DFT results

With revTPSS, we obtain for NaLaZr2O6 (P4/mmm) a theoretical VBM–CBM gap of 3.3 eV.